Computed values

* YTaBr7Cl (P1), -1.2% biaxial strain in the (100) plane: optB88-vdW (remark: doubtful) directionally averaged hole effective mass (harmonic mean) 2.030 m_0
* ordered WS₀.₂₅Se₁.₇₅ (P3m1): PBE+D3(BJ) directionally averaged hole effective mass (harmonic mean) 0.976 m_0
* ordered GaP₀.₂₅As₀.₇₅ (Amm2), under biaxial strain of +1.5% in the (001) plane: DFT (r2SCAN) directionally averaged hole effective mass (harmonic mean) 0.136 m_0, strain-induced change in total energy 3.932 meV atom⁻¹, average of the two in-plane principal stresses (tension taken as positive) 1.864 GPa
* Hf₃Si₃N₈ (R-3m): GLLB-SC directionally averaged hole effective mass (harmonic mean) 0.742 m_0
* ZnTiO₃ (C2/m): DFT-LDA (remark: doubtful) directionally averaged hole effective mass (harmonic mean) 1.240 m_0
* Li₂Be₂AsSb (P-6m2): DFT (PBEsol) directionally averaged hole effective mass (harmonic mean) 0.310 m_0, Hill shear modulus 31.55 GPa, modulus of elasticity (Hill average) 76.64 GPa, elastic tensor component C11 163.7 GPa, elastic tensor component C12 50.44 GPa
* ordered In₀.₂₅Ga₀.₇₅P (P3m1), cell parameters taken from InGa₃As₄: DFT (r2SCAN) directionally averaged hole effective mass (harmonic mean) 0.256 m_0
* GeSn2ZnO4 (P4/nmm): r2SCAN+rVV10 directionally averaged hole effective mass (harmonic mean) 1.031 m_0